Computed values

Calculations on an Ir_Si center in 4H-silicon carbide (4H polytype, charge -2, spin 3/2, on the hexagonal site of Si, about C3v symmetry, nucleus: C with 4 Si at 1.87 to 1.90 Å, 4.8 Å from the atom with the most spin, mean of 3 alike) with HSE06 yield a ¹³C Fermi contact term a of 3.92 MHz, a ¹³C anisotropic hyperfine parameter b (A∥ = a + 2b) of 0.37 MHz, an integrated spin magnetization in the atom's Voronoi volume of 0.010 electrons, a Ns↑ − Ns↓ in the atom's PAW sphere of 0.002 electrons and a Np↑ − Np↓ in the atom's PAW sphere of 0.004 electrons.